With PBEsol ΔSCF on r²SCAN+rVV10 geometries, we obtain for a surface Al atom (bonded to 3 O, and to Ru of the adsorbate; 0.5 Å above the adsorbate-free surface's top heavy atom) beside intact adsorbed Ru(EtCp)2 on clean α-Al2O3(0001) surface (coverage 0.73 per nm²) (remark: its lab check passed, but had no case like this; its calibration, in a metal, may not carry over) a binding energy E_b of the aluminum 2p3/2 level with respect to the vacuum level of the surface without adsorbates (calibrated to one measured line) of 78.19 eV.